Calculated properties

Crystal & Theory & Hyperbolic bandwidth [eV] & C*ab & CIELAB L* & CIELAB red–green component & b* color value (+ yellow, − blue) & Smallest eigenvalue of the plasma frequency tensor [eV] \\
\hline
beta-AlCuAu2 & DFT (r2SCAN) & 0.00 & 10 & 79 & 10 & 1 & 9.13 \\
breithauptite (nickel antimonide) & DFT (r2SCAN) & 0.00 & 20 & 79 & -1 & 20 & 6.14 \\